First-principles data

Q: What does HISS give for missing O atom near the interface of a GeO2 film on Ge(001) (0.6 Å into the amorphous GeO2 from interface 1, total charge 0, reaction: among the atoms of Ge-Ge + NH3, a step that breaks N-H and forms Ge-H) (remark: one path at one site in one model; a more direct path may be much lower; an end point may not be fully relaxed; the path dips below its start; not checked against measurements)?
A: The forward barrier is 0.36 eV.

Task: estimate the RPBE result for a Si dangling bond (backed by three O) near the interface of SiO2 on Si(001) (3.1 Å into the amorphous SiO2 from interface 1, total charge 0, reaction: Si• + HF → Si-F + H) (remark: one path at one site in one model; not checked against measurements).
Answer: forward barrier 0.80 eV

Q: What does RPBE give for a Si dangling bond (backed by two Si and one Ge, a model of the Pb1 centre) near the interface of SiO2 on Si0.5Ge0.5(001) pseudomorphic to Si (1.0 Å into the Si0.5Ge0.5 from interface 1, total charge 0, reaction: Si• + HCl → Si-Cl + H) (remark: one path at one site in one model; a route with other bond changes is lower; not checked against measurements)?
A: The forward barrier is 1.75 eV and the reverse barrier is 0.28 eV.

Task: estimate the HISS result for the •Si≡O3 defect near the interface of SiO2 on Si-strained Si0.75Ge0.25(110) (4.3 Å into the amorphous SiO2 from interface 2, total charge 0, reaction: Si-H + NH3 → Si-NH2 + H2) (remark: one path at one site in one model; an end point may not be fully relaxed; may include a change elsewhere in the stack; more than one step, with one saddle converged; the path dips below its start; the reactants have a lower arrangement; not checked against measurements).
Answer: forward barrier 1.15 eV

Q: What does r²SCAN give for an O vacancy near the interface of SiO2 on the polar faces of 4H-SiC (3.5 Å into the amorphous SiO2 from interface 1, the Si face, (0001), of 4H-SiC against SiO2, total charge 0, reaction: Si-Si + NH3 → Si-NH2 + H-Si) (remark: one path at one site in one model; the bonds that change differ from those named; more than one step, with one saddle converged; not checked against measurements)?
A: The forward barrier is 3.76 eV and the reverse barrier is 4.18 eV.

Task: estimate the r2SCAN+rVV10 result for Si dangling bond with two Si and one O back bonds near the Si(001)/HfSiO4 interface (0.7 Å into the Si from interface 1, the upper (001) face of Si against HfSiO4, total charge 0, reaction: among the atoms of Si• + HCl, a step that breaks O-Hf and O-H and forms Si-H and Si-Cl) (remark: one path at one site in one model; a more direct path may be much lower; the start was held apart, and is no minimum; not checked against measurements).
Answer: forward barrier 0.41 eV